vdW-DF2 predicts that LaZn3Si(100) (I4mm) (4.2 Å film) has a WF of 3.23 eV.